compound; space group; method; permittivity at 633 nm (ε1); permittivity at 633 nm (ε2)
Pt3Cu2Ga; Cmmm; r2SCAN; -4.2; 18